Calculated properties

Crystal; Symmetry; Case; expt.; Method; Remark; Result
BaCaCd2P4Sn2; R3m, no. 160; -; -; r²SCAN; -; formation energy -0.64 eV per atom
CoMn2N3; P-3m1, no. 164; -; -; r²SCAN; -; "density 6.73 g/cm³; energy above competing phases 91 meV/atom; cohesive energy 4.56 eV/atom; states at Fermi level 0.30 per eV per atom"
P16Si9Te4Zn10; I-4, no. 82; -; -; r²SCANh; -; calculated band gap 1.85 eV
Ge2Nb3; P4/mbm, no. 127; -; -; r²SCAN; -; bulk modulus 187 GPa
Al2Cs4Hg3In2Te12Zn(110); C2, no. 5; -; -; r²SCAN; -; surface energy 0.23 J/m²
Cu2CdSiTeSe3; Cm; (010) surface; -; r²SCAN; -; surface energy 0.49 J/m²
Pt3AuIn7Sn; R3m; -; -; r²SCAN+rVV10; -; volume 22.0 Å³ per atom
As8Be2Ga3InSn2; P2, no. 3; -; -; r²SCAN; -; "density 5.28 g/cm³; energy above competing phases 11 meV/atom; cohesive energy 3.32 eV/atom"
B2CTi2; Cmcm, no. 63; -; -; r²SCAN; -; phonon-limited resistivity at 300 K along the best direction in r2SCAN, with any correction for spin-orbit coupling 9.25 μΩ cm
1T-PtS2; P-3m1; -; density 7.85 g/cm³ (hexagonal, 298 K), cohesive energy 4.25 eV per atom (heats of formation); r²SCAN+rVV10; -; "density 7.68 g/cm³; energy above competing phases -100 meV/atom; cohesive energy 4.51 eV/atom"
O2SSc2; P-3m1, no. 164; -; -; r²SCAN; -; bulk modulus 149 GPa
O3PbV; Imma, no. 74; -; -; r²SCAN+U; -; bulk modulus 44 GPa
La2YMg2; R-3m; -; -; PBEsol with the coupling to phonons; -; Sommerfeld coefficient γ 13.97 mJ/(mol K²)
r-BS; R-3m; -; -; HSE06+D3; -; formation energy -0.51 eV per atom
STe7(0001); P3221, no. 154; -; -; r²SCAN+rVV10; -; surface energy 0.45 J/m²
CuOTl; I4/m, no. 87; -; -; r²SCAN+U; -; "density 7.82 g/cm³; energy above competing phases 17 meV/atom"
K3NbO4; P-1, no. 2; -; -; r²SCAN+rVV10; -; formation energy -2.37 eV per atom
Ba3NNb5O14; Cm, no. 8; -; -; r²SCANh; -; volume 14.0 Å³ per atom
sulvanite-type Cu3VTe4; P-43m; temperature: 300; -; r²SCAN; -; "lattice thermal conductivity in its best direction at 300 K by the Boltzmann equation in r2SCAN 6.43 W/(m K); mean lattice thermal conductivity with one isotope of each element at 300 K by the Boltzmann equation in r2SCAN 6.57 W/(m K); share of the heat-carrying phonons' scattering that is by four-phonon collisions at 300 K by the Boltzmann equation in r2SCAN 12.3 %; free path beyond which half of the heat is carried at 300 K by the Boltzmann equation in r2SCAN 101.3 nm; lattice thermal conductivity along a at 300 K by the Boltzmann equation in r2SCAN 6.43 W/(m K); lattice thermal conductivity along b at 300 K by the Boltzmann equation in r2SCAN 6.43 W/(m K)"
MgO2V; P4/mmm, no. 123; temperature: 300; -; Boltzmann equation in r²SCAN+U; without scattering by spins; "mean lattice thermal conductivity in r2SCAN+U at 300 K 41.0 W/(m K); lattice thermal conductivity in its worst direction at 300 K by the Boltzmann equation in r2SCAN+U 35.86 W/(m K); ratio of the best direction's lattice thermal conductivity to the worst's at 300 K by the Boltzmann equation in r2SCAN+U 1.22"
AgGe2SbTe4(12-38); R3m, no. 160; -; -; r²SCAN+rVV10; -; surface energy 0.46 J/m²
FeSi-type RuSi; -; -; -; AMSET without the carriers' screening of phonons (r²SCAN's bands fitted to HSE06's, with spin-orbit coupling); -; "mobility of holes at 600 K by AMSET 41 cm²/(V s); peak power factor with holes at 600 K by AMSET 129.7 μW/(cm K²); Seebeck coefficient with 10¹⁹ holes per cm³ at 600 K by AMSET 480 μV/K; peak figure of merit with holes at 600 K for an assumed lattice 2.13; mobility of holes at 600 K by AMSET along the second-best axis 41 cm²/(V s); rate at which polar phonons scatter holes in the pure crystal at 600 K 27.4 per ps"
Mg3N2O2Ta; P4/mmm, no. 123; -; -; r²SCAN; -; "least plasma energy over polarisations 4.06 eV; ratio of the second-greatest to the greatest of the three principal plasma energies 1; share of sunlight that a flat surface absorbs 39 %; transmittance of daylight through a film 10 nm thick 96 %; plasmonic quality −ε1/ε2 at 633 nm 2.89; reflectance at 633 nm 57 %"
AlLiP4Si2; I-4, no. 82; -; -; HSE; -; formation energy -0.46 eV per atom
BaMn4O12Sr3; Im-3m, no. 229; -; -; PBEsol+U, on the structure from r²SCAN+U, of the electrons alone, at long wavelengths; -; "refractive index 3.483; birefringence 0.000"
MgN3Zr2; I4/mmm, no. 139; -; -; r²SCAN; -; "density 5.94 g/cm³; energy above competing phases 23 meV/atom; cohesive energy 6.30 eV/atom; states at Fermi level 0.17 per eV per atom"
Er2F9NaO3Rb4Se; R3m, no. 160; gap: G0W0; -; G0W0 from r²SCAN; 4f levels left out; calculated least direct gap by G0W0, before the exciton 8.47 eV
ZrSi2O6; P-31m; -; -; harmonic phonons in HSE06 (as a correction to r²SCAN's); -; "lowest optical phonon at Γ (negative if imaginary) by HSE06 210 cm⁻¹; highest phonon at Γ without the LO shift by HSE06 844 cm⁻¹; lowest phonon among the waves that double the cell (negative if imaginary) by HSE06 103 cm⁻¹; most imaginary phonon (negative, or 0 if there is none) by HSE06 0 cm⁻¹; highest phonon by HSE06 973 cm⁻¹; mean phonon frequency by HSE06 505 cm⁻¹"
GaN4NbZn2; I-42m, no. 121; temperature: 300; -; Boltzmann equation in PET-MAD, on a structure that the potential relaxed and DFT didn't; -; "share of the lattice thermal conductivity that is tunnelling between modes at 300 K by the Boltzmann equation in a learned potential 0.42 %; share of the heat-carrying phonons' scattering that is by four-phonon collisions at 300 K by the Boltzmann equation in a learned potential 5.2 %; free path beyond which half of the heat is carried at 300 K by the Boltzmann equation in a learned potential 175.2 nm; lattice thermal conductivity along a at 300 K by the Boltzmann equation in a learned potential 65.13 W/(m K); lattice thermal conductivity along b at 300 K by the Boltzmann equation in a learned potential 65.13 W/(m K); lattice thermal conductivity along c at 300 K by the Boltzmann equation in a learned potential 54.90 W/(m K)"
strontianite (CO3Sr); -; -; -; r²SCAN; -; net magnetic moment 0.00 μB per atom
Cu3Ta7O19; P63/m; -; -; BSE on r²SCAN; -; "linear dichroism of the O K edge 0.98 Mb; depth of the O K edge's first peak under the conduction band by the Bethe-Salpeter equation 0.2 eV"
Be4Pd2SSe5; P-4m2, no. 115; temperature: 300; -; r²SCAN; -; "lattice thermal conductivity in its best direction at 300 K by the Boltzmann equation in r2SCAN 28.23 W/(m K); mean lattice thermal conductivity with one isotope of each element at 300 K by the Boltzmann equation in r2SCAN 24.28 W/(m K); share of the heat-carrying phonons' scattering that is by four-phonon collisions at 300 K by the Boltzmann equation in r2SCAN 6.4 %; free path beyond which half of the heat is carried at 300 K by the Boltzmann equation in r2SCAN 73.9 nm; lattice thermal conductivity along a at 300 K by the Boltzmann equation in r2SCAN 28.23 W/(m K); lattice thermal conductivity along b at 300 K by the Boltzmann equation in r2SCAN 28.23 W/(m K)"